Calculated properties

Compound; Symmetry; Theory; Enthalpy of formation [eV atom⁻¹]
monoclinic Cu1 O8 Pb1 V2; #12; r²SCAN+U; -1.74
orthorhombic Na1 O3 W1; #63; r2SCAN; -2.25